{"compound": "tetragonal HfGeN2O", "space_group": "I4mm", "method": "DFT-PBEsol", "Voigt–Reuss–Hill shear modulus [GPa]": 33.15, "polycrystalline Young's modulus (Hill) [GPa]": 92.58, "c11 [GPa]": 168.9, "c12 [GPa]": 162.1, "c13 [GPa]": 96.82, "c33 [GPa]": 300.7}